PET-OMAD-S (machine-learned potential) predicts that CsMg₂GaSe₄ (space group I4̄2m) has an energy of formation of -0.96 eV per atom.
hybrid DFT (HSE06) predicts that PdAl (space group Pm3̄m) (with the lattice vectors of PdCu) has a computed band gap of 0.00 eV.
r2SCAN+SOC gives Mg₃Sc₂Os (space group P4/mmm) a computed band gap of 0.00 eV.
hybrid DFT (HSE06) predicts that PbSe₂ (space group Pa3̄) has a lowest optical phonon at the zone centre (negative if imaginary) of 17.41 cm⁻¹.
DFT (r2SCAN) predicts that Li₂ZnGeTe₄ (space group I4̄) has a density of 4.585 g/cm³, a mean distance to the nearest neighbour of 2.650 Å, a lattice constant a of 6.389 Å, a lattice constant c of 11.75 Å and a mean distance from the Li site to its 4 nearest neighbours of 2.771 Å.
r2SCAN+SOC gives Ti2Ru3RhAl2 (space group P4/mmm) an energy of formation of -0.93 eV per atom.
DFT (LDA) gives Al₄PN₃ (space group P4̄3m) a longitudinal speed of sound in a polycrystal of 9.514 km/s, a transverse speed of sound in a polycrystal of 5.416 km/s and an elastic Debye temperature of 776.8 K.
SevenNet-l3i5 (machine-learned potential) gives RbK₂TlBr₄ (space group P2/m) (with the lattice vectors of RbK₂TlCl₄) a lowest optical phonon at the zone centre (negative if imaginary) of 22.27 cm⁻¹.